{"compound": "gaseous RuH2F2⁻", "system": "doublet, anion of: difluorodihydridoruthenium", "method": "ωB97X-D3(BJ)", "Hirshfeld charge on the Ru atom [e]": 0.20, "Hirshfeld charge on each H atom [e]": -0.14, "Hirshfeld charge on each F atom [e]": -0.45, "Hirshfeld spin population on the Ru atom": 0.89, "Hirshfeld spin population on each H atom": 0.00, "Hirshfeld spin population on each F atom": 0.06}
{"compound": "gaseous Ru(NMe2)2⁺", "system": "doublet, cation of: bis(dimethylamido)ruthenium", "method": "ωB97X-D3(BJ)", "Hirshfeld charge on the Ru atom [e]": 0.65, "Hirshfeld charge on each dimethylamido ligand [e]": 0.18, "Hirshfeld spin population on the Ru atom": 0.92, "Hirshfeld spin population on each dimethylamido ligand": 0.04}